Calculated properties

Within r2SCAN+rVV10, 2H-WSe2 (P63/mmc) with Ti on 4.17% of the W sites (6.7×10²⁰ cm⁻³) (bulk layered crystal, periodic array of neutral dopants, at the undoped r2SCAN+rVV10 lattice, site symmetry -6m2) (remark: not checked against measurements) is found to have a mean Ti nearest-neighbour bond length of 2.537 Å, a displacement Δr of Ti relative to the host lattice site of 0.00 Å and an average bond length of the replaced host atom before doping of 2.533 Å.